Formula; Space group; System; Method; Remark; Result
Br segregated at the Σ5 (210)[001] symmetric tilt grain boundary in bcc Mo; -; one segregated atom for every 0.89 nm² of boundary; DFT-PBEsol; only its sign in r2SCAN was checked against measurements; Rice-Wang embrittlement energy per solute atom, signed negative for embrittlers and positive for cohesion enhancers, solute not redistributed after cleavage -3.88 eV
ferroelectric orthorhombic hafnium dioxide; -; La_Hf-V_O complex, net charge 0, electron spin 1/2, host O site with 3 bonds to Hf averaging 2.10 Å, symmetry close to C1; r2SCAN on HSE06 geometries; the electron may be partly the host's own; "N↑ − N↓ summed over all Hf atoms 0.47 electrons; N↑ − N↓ summed over all La atoms 0.21 electrons; N↑ − N↓ summed over all O atoms 0.32 electrons"
Si(111)-H (one H per top Si atom) with F substituted for H at 7.8 nm⁻²; -; one impact of a neutral 50 eV Ar atom, incident at 0° to the surface normal, trajectory 1.72 Å from F (height 1.6 Å above the top) and 1.72 Å from a top-level Si, 0 K slab, depth zero at the host's highest atom and increasing inward; r2SCAN molecular dynamics; "the slab is thin for this impact; one trajectory, not a mean"; "projectile depth in the 27.7 fs snapshot -0.44 Å; projectile depth in the 28.7 fs snapshot -0.35 Å; projectile depth in the 115.2 fs snapshot 1.48 Å; projectile depth in the 212.3 fs snapshot 1.78 Å; projectile depth in the 338.3 fs snapshot 1.79 Å; projectile depth in the 506.3 fs snapshot 1.17 Å"
Br loss from MoBr2* to give MoBr* and Br* on the Si-terminated (10-11) facet of hexagonal-phase MoSi2; -; -; rev-vdW-DF2; "this method puts whole depositions too far uphill; the surface itself rearranges"; ΔEr (each adsorbed species calculated separately) -0.34 eV
GeSe glass; -; reaction Ge-Ge + H2 → Ge-H + H-Ge of one molecule with one Ge-Ge bond, at one 2.52 Å bond picked as typical, with the attacked Ge bonded to 4 Ge, and the leaving Ge to 2 Se and 2 Ge at angles of 85°, 114° and 120° to the bond, with the molecule beside it, before it reacts; r2SCAN+rVV10; a learned potential made the glass; "Bader charge on Ge at the site of attack 0.08 e; leaving Ge Bader charge 0.54 e; Bader effective charge of the attacking H atom from the molecule -0.02 e; net Bader charge on the transferring H -0.02 e"
zinc-blende CdTe; F-43m; interstitial Te, net spin 0 μB at charge +2 and 1 μB at charge +1; DD-r2SCAN; "the same atoms are lower as another defect; such values missed their lab check"; E(q = +1, Req of q = +2) − E(q = +1, Req of q = +1) 1.02 eV
aluminum nitride (AlN); -; Mg_Al-Zn_Al complex, charge +1, spin 3/2, about C1 symmetry, nucleus: Zn with 4 N at 1.92 to 2.07 Å, part of the defect, 4.92 Å from the atom with the most spin; DFT-HSE06; "the ground state is unsure; the isotropic part lacks core polarization"; "smallest-magnitude principal value of the ⁶⁷Zn hyperfine tensor -41.3 MHz; intermediate-magnitude principal value of the ⁶⁷Zn hyperfine tensor -43.9 MHz; ⁶⁷Zn HFC tensor eigenvalue of greatest magnitude -49.2 MHz"
SiMe3Cl adsorbed on GaN(10-10), with one F on each top Ga and one H on each top N; -; molecular adsorbate, areal density 1.01 nm⁻²; ωB97M-V//r2SCAN+rVV10; "not checked against measurements; at best metastable, as a reacted form is lower in r2SCAN+rVV10"; binding energy to the surface (negative if bound) -0.73 eV